Simulation summary

1. CuBiSCl<sub>2</sub> in Cmcm, zirconium dopant on a bismuth site (Zr<sub>Bi</sub>), Zr doping level: 25%: r2SCAN+D3(BJ) lattice parameter along the a axis 4.033 Å, cell parameter along the b axis 12.38 Å, cell length c 8.357 Å, ⟨d⟩ from the doped site to its 4 NNs 2.679 Å, relative variation of the volume per atom -2.063 %
2. H4MnO2BrCl in Cm: DFT-PBE net magnetization 0.56 Bohr magnetons per atom
3. ferroelectric LiTaO<sub>3</sub> in R3c: DFT-PBEsol total (electronic + ionic) dielectric constant 40.9 [experiment: static permittivity = 43 (trigonal, single crystal)]
4. Zn2SSe in P3m1, (11-20) surface, 7.9 Å film: DFT-r2SCAN E<sub>vac</sub> − E<sub>CBM</sub> 3.48 eV